Compound & System & Method & Remark & Result \\
\hline
an O vacancy with added N near the interface of amorphous Al2O3 on amorphous InGaZnO4 & 1.6 Å into the amorphous InGaZnO4 from interface 2 & DFT-r2SCAN & one site in one model; a metastable level in HSE06; the glass itself may hold the carrier; the same calculation in HSE06 missed its lab check & trap energy ET − EV for the +1/0 transition, with respect to the a-InGaZnO4 valence band 0.54 eV; trap energy ET − EV for the 0/-1 transition, with respect to the a-InGaZnO4 valence band 0.82 eV \\
an O vacancy with added H near the interface of amorphous SiO2 on amorphous InGaZnO4 (model 2) & 1.7 Å into the amorphous SiO2 from interface 1 & TASK & one site in one model; a metastable level in HSE06; the passivant doesn't stay bonded at the defect; includes a wider rearrangement of the stack; an unsure charge correction; the same calculation in HSE06 missed its lab check & trap energy ET − EV for the +3/+2 transition, with respect to the a-InGaZnO4 valence band 2.35 eV \\